Cd5Sb2Br4 (I-4) was studied in r²SCAN+rVV10, where its formation energy equals -0.55 eV per atom.